Computed values

| formula | space group | system | theory | remark | ionization potential [eV] |
|---|---|---|---|---|---|
| KYF4 | R-3m | (11-20) surface, 4.0 Å film | GGA-PBE | - | 7.85 |
| (100)-oriented BaIO2Sc surface | Cmcm | film 9.1 angstroms in thickness | GGA-PBEsol | - | 4.37 |
| BiNbS2Se2 | Pm | sheet, 1 layer | HSE | doubtful: the step to a band edge, which was taken from another method's bands, may not hold here | 5.80 |
| (110)-oriented BeO2Zn surface | I-42d | film 4.5 angstroms in thickness | DFT-LDA | - | 6.63 |